Calculated properties

| compound | space group | functional | result |
|---|---|---|---|
| C4H6AgN3O3S | P-1, no. 2 | r²SCAN+rVV10 | electron DOS effective mass 2.4 m0; effective conduction band density of states (300 K) 9.1e+19 cm⁻³; energy offset of the second conduction band from the first 0.58 eV; effective hole mass 14 m0; valence band DOS mass 15 m0; VB effective density of states at 300 K 1.5e+21 cm⁻³ |
| GaNiS7Sm3 | P63, no. 173 | DFT-r2SCAN | electron DOS effective mass 5.8 m0; effective conduction band density of states (300 K) 3.5e+20 cm⁻³; spacing of the two lowest conduction bands in the spin channel of the CBM 0.00 eV; effective hole mass 2.4 m0; valence band DOS mass 6.4 m0; VB effective density of states at 300 K 4.1e+20 cm⁻³ |
| MnP2O7 | P21/c | r²SCAN+U | electron DOS effective mass 21 m0; effective conduction band density of states (300 K) 2.5e+21 cm⁻³; spacing of the two lowest conduction bands in the spin channel of the CBM 0.00 eV; effective hole mass 14 m0; valence band DOS mass 11 m0; VB effective density of states at 300 K 9.2e+20 cm⁻³ |
| AlIn3Na4S8 | R-3m, no. 166 | DFT-r2SCAN | electron DOS effective mass 0.72 m0; effective conduction band density of states (300 K) 1.5e+19 cm⁻³; energy offset of the second conduction band from the first 0.00 eV; effective hole mass 0.91 m0; valence band DOS mass 6.3 m0; VB effective density of states at 300 K 3.9e+20 cm⁻³ |
| BaCl6Na2Pb | R3, no. 146 | r²SCAN+rVV10 | electron DOS effective mass 1.1 m0; effective conduction band density of states (300 K) 2.8e+19 cm⁻³; energy offset of the second conduction band from the first 0.82 eV; effective hole mass 6.5 m0; valence band DOS mass 12 m0; VB effective density of states at 300 K 1.1e+21 cm⁻³ |
| Ba2F8TlY | I-4m2, no. 119 | DFT-r2SCAN | electron DOS effective mass 5.4 m0; effective conduction band density of states (300 K) 3.1e+20 cm⁻³; energy offset of the second conduction band from the first 1.01 eV; effective hole mass 3.9 m0; valence band DOS mass 6.5 m0; VB effective density of states at 300 K 4.2e+20 cm⁻³ |
| CaMgSnCl6 | P-31c | r²SCAN+rVV10 | electron DOS effective mass 3.5 m0; effective conduction band density of states (300 K) 1.7e+20 cm⁻³; energy offset of the second conduction band from the first 0.00 eV; effective hole mass 0.86 m0; valence band DOS mass 0.82 m0; VB effective density of states at 300 K 1.9e+19 cm⁻³ |
| Cs2NbRbTe4 | I-42m, no. 121 | r²SCAN+rVV10 | electron DOS effective mass 0.94 m0; effective conduction band density of states (300 K) 2.3e+19 cm⁻³; energy offset of the second conduction band from the first 0.05 eV; effective hole mass 1.1 m0; valence band DOS mass 1.8 m0; VB effective density of states at 300 K 6.1e+19 cm⁻³ |
| Ba2Cd(HPO4)2(H2PO4)2 | P21/c | DFT-r2SCAN | electron DOS effective mass 0.58 m0; effective conduction band density of states (300 K) 1.1e+19 cm⁻³; energy offset of the second conduction band from the first 0.53 eV; effective hole mass 7.3 m0; valence band DOS mass 7.8 m0; VB effective density of states at 300 K 5.5e+20 cm⁻³ |
| Ba2CoF6 | C2/m | r²SCAN+U | electron DOS effective mass 33 m0; effective conduction band density of states (300 K) 4.7e+21 cm⁻³; spacing of the two lowest conduction bands in the spin channel of the CBM 1.02 eV; valence band DOS mass 38 m0; VB effective density of states at 300 K 5.8e+21 cm⁻³; ΔE to next VB (same spin) 0.03 eV |
| GeS7Sb4 | P-3m1, no. 164 | r²SCAN+rVV10 | electron DOS effective mass 0.41 m0; effective conduction band density of states (300 K) 6.5e+18 cm⁻³; energy offset of the second conduction band from the first 0.04 eV; effective hole mass 0.55 m0; valence band DOS mass 0.92 m0; VB effective density of states at 300 K 2.2e+19 cm⁻³ |
| C10H16N2O4 | P21/c, no. 14 | r²SCAN+rVV10 | electron DOS effective mass 3.2 m0; effective conduction band density of states (300 K) 1.4e+20 cm⁻³; energy offset of the second conduction band from the first 0.00 eV; effective hole mass 33 m0; valence band DOS mass 20 m0; VB effective density of states at 300 K 2.2e+21 cm⁻³ |
| RbNpBr6 | C2/m | r²SCAN+rVV10 | electron DOS effective mass 3.6 m0; effective conduction band density of states (300 K) 1.7e+20 cm⁻³; spacing of the two lowest conduction bands in the spin channel of the CBM 0.05 eV; effective hole mass 4.5 m0; valence band DOS mass 4.9 m0; VB effective density of states at 300 K 2.7e+20 cm⁻³ |
| CdF6InNa | P42nm, no. 102 | DFT-r2SCAN | electron DOS effective mass 0.52 m0; effective conduction band density of states (300 K) 9.5e+18 cm⁻³; energy offset of the second conduction band from the first 1.37 eV; effective hole mass 3.2 m0; valence band DOS mass 15 m0; VB effective density of states at 300 K 1.4e+21 cm⁻³ |
| C2H8ONI | P-1, no. 2 | r²SCAN+rVV10 | electron DOS effective mass 0.68 m0; effective conduction band density of states (300 K) 1.4e+19 cm⁻³; energy offset of the second conduction band from the first 0.99 eV; effective hole mass 2.0 m0; valence band DOS mass 6.5 m0; VB effective density of states at 300 K 4.1e+20 cm⁻³ |
| YSnO2N | P63cm | DFT-r2SCAN | electron DOS effective mass 0.37 m0; effective conduction band density of states (300 K) 5.6e+18 cm⁻³; energy offset of the second conduction band from the first 0.58 eV; effective hole mass 3.2 m0; valence band DOS mass 7.9 m0; VB effective density of states at 300 K 5.5e+20 cm⁻³ |
| BaCs2Se4Sn2 | C2/m, no. 12 | r²SCAN+rVV10 | electron DOS effective mass 0.57 m0; effective conduction band density of states (300 K) 1.1e+19 cm⁻³; energy offset of the second conduction band from the first 1.02 eV; effective hole mass 0.66 m0; valence band DOS mass 3.0 m0; VB effective density of states at 300 K 1.3e+20 cm⁻³ |
| RbSe4TaTl2 | I-42m, no. 121 | r²SCAN+rVV10 | electron DOS effective mass 2.3 m0; effective conduction band density of states (300 K) 8.7e+19 cm⁻³; energy offset of the second conduction band from the first 0.01 eV; effective hole mass 0.67 m0; valence band DOS mass 1.4 m0; VB effective density of states at 300 K 4.3e+19 cm⁻³ |
| ClScSe | P42/mmc, no. 131 | r²SCAN+rVV10 | electron DOS effective mass 0.71 m0; effective conduction band density of states (300 K) 1.5e+19 cm⁻³; energy offset of the second conduction band from the first 0.39 eV; effective hole mass 0.93 m0; valence band DOS mass 2.8 m0; VB effective density of states at 300 K 1.1e+20 cm⁻³ |
| β-O8Pb3V2 | - | DFT-r2SCAN | electron DOS effective mass 4.3 m0; effective conduction band density of states (300 K) 2.2e+20 cm⁻³; energy offset of the second conduction band from the first 0.01 eV; effective hole mass 4.2 m0; valence band DOS mass 5.9 m0; VB effective density of states at 300 K 3.6e+20 cm⁻³ |
| NaO6RuSr3 | R-3c, no. 167 | DFT-r2SCAN | electron DOS effective mass 14 m0; effective conduction band density of states (300 K) 1.4e+21 cm⁻³; spacing of the two lowest conduction bands in the spin channel of the CBM 0.00 eV; effective hole mass 7.0 m0; valence band DOS mass 16 m0; VB effective density of states at 300 K 1.6e+21 cm⁻³ |
| ClFe2H3O3 | P21/c, no. 14 | r²SCAN+U | electron DOS effective mass 0.39 m0; effective conduction band density of states (300 K) 6.2e+18 cm⁻³; spacing of the two lowest conduction bands in the spin channel of the CBM 0.42 eV; separation between the spin-up and spin-down conduction band minima 0.01 eV; valence band DOS mass 27 m0; VB effective density of states at 300 K 3.5e+21 cm⁻³ |
| Br6Na3Pu | R3, no. 146 | r²SCAN+rVV10 | electron DOS effective mass 20 m0; effective conduction band density of states (300 K) 2.3e+21 cm⁻³; spacing of the two lowest conduction bands in the spin channel of the CBM 0.00 eV; separation between the spin-up and spin-down conduction band minima 1.68 eV; valence band DOS mass 23 m0; VB effective density of states at 300 K 2.7e+21 cm⁻³ |
| Ca2CoH5 | I4mm, no. 107 | DFT-r2SCAN | electron DOS effective mass 1.6 m0; effective conduction band density of states (300 K) 5e+19 cm⁻³; energy offset of the second conduction band from the first 1.85 eV; effective hole mass 1.6 m0; valence band DOS mass 2.9 m0; VB effective density of states at 300 K 1.3e+20 cm⁻³ |